| formula | space group | method | result |
|---|---|---|---|
| orthorhombic MgPd8Al2 | Immm | DFT-r2SCAN | Im ε_inter at ħω = 3 eV 11; Im ε_inter at ħω = 5 eV 4.6 |
| hexagonal Zr2CAs | P63/mmc | DFT-r2SCAN | Im ε_inter at ħω = 0.5 eV 14; Im ε_inter at ħω = 0.75 eV 7.7; Im ε_inter at ħω = 1 eV 9.8; Im ε_inter at ħω = 1.25 eV 9.3; Im ε_inter at ħω = 1.5 eV 13; Im ε_inter at ħω = 2 eV 14 |
| Y3Pd7Au2 | R-3m | DFT-r2SCAN | Im ε_inter at ħω = 0.5 eV 92; Im ε_inter at ħω = 0.75 eV 61; Im ε_inter at ħω = 1 eV 46; Im ε_inter at ħω = 1.25 eV 37; Im ε_inter at ħω = 1.5 eV 27; Im ε_inter at ħω = 2 eV 20 |
| monoclinic Sb4As2Se3 | C2/m | r²SCAN+rVV10 | Im ε_inter at ħω = 3 eV 20; Im ε_inter at ħω = 5 eV 5.6 |